Formula, System, Functional, Remark, ¹⁷O quadrupolar coupling constant C_Q [MHz]
amorphous InGaZnO4 cooled from the melt at 270 K/ps, "O atom (bonded to 1 In, 1 Ga and 1 Zn at 1.83 to 2.17 Å), defect-free, quenched sample 1", LAK on r2SCAN geometries, such values missed their lab check; a learned potential made the glass, 3.56